With HISS, we obtain for a (10-10)-oriented surface of hexagonal VRu3 (No. 194) (slab thickness = 4.7 Å) an average DOS within approximately ±0.2 eV of the Fermi level of 0.654 states/eV per atom.
Calculations on rhombohedral Ca4Ga2Al (No. 166) with HSE06 hybrid DFT yield an average DOS within approximately ±0.2 eV of the Fermi level of 0.344 states/eV per atom.
With EV93, we obtain for cubic RhNiCuGa (No. 216) an average DOS within approximately ±0.2 eV of the Fermi level of 0.360 states/eV per atom and a mean Fermi speed of 4.896 10⁵ m/s.
With GGA-PBEsol, we obtain for the (101) surface of Ta4CoP (P4/mcc) (3.8 Å film) an average DOS within approximately ±0.2 eV of the Fermi level of 1.008 states/eV per atom.